Simulation summary

DFT-LDA gives the potassium mercury phosphide K4HgP2 (space group R-3m) (ε_biax = +0.5% in the (11-20) plane) (remark: doubtful) a hole mass (harmonic mean over directions) of 2.191 m_e.
r²SCAN+rVV10 predicts that AgK5O2Se (space group P4/mmm) (remark: doubtful) has a hole mass (harmonic mean over directions) of 2.194 m_e.